Calculations on an In atom (bonded to 5 O at 2.07 to 2.34 Å) in a-InGaZnO4 (cooling rate 3 K/ps) (defect-free, melt-quenched sample 4) with LAK on r2SCAN geometries (remark: such values missed their lab check, which had only other elements; a learned potential made the glass) yield a QCC C_Q for In-115 of 242 MHz.